Computed values

Task: estimate the RPBE ΔSCF on r2SCAN+rVV10 geometries result for a surface Ti atom (bonded to 5 N and H; 0.1 Å below the adsorbate-free surface's top heavy atom) beside intact adsorbed SiHMe3 on bare TiN(100) (coverage 0.86 per nm²) (remark: its lab check passed, but had no case like this).
Answer: ΔBE(Ti 2p3/2) vs. the substrate peak 0.03 eV

Q: What does r2SCAN ΔSCF on r2SCAN+rVV10 geometries give for a surface Ti atom (bonded to 6 Si, and to O and N of the adsorbate; 0.1 Å above the adsorbate-free surface's top heavy atom) beside intact adsorbed NO on TiSi2(001) (Strukturbericht C54, clean surface) (coverage 0.64 per nm²) (remark: its lab check passed, but had no case like this; the thin slab distorts; the surface is metastable, as it has a lower form; at best metastable, as a reacted form is lower)?
A: The ΔBE(Ti 2p3/2) vs. the substrate peak is 0.85 eV, the initial-state contribution to the Ti 2p3/2 core-level shift relative to the substrate peak is 1.06 eV and the Ti 2p3/2 core-level shift from the substrate line (final-state part only) is -0.21 eV.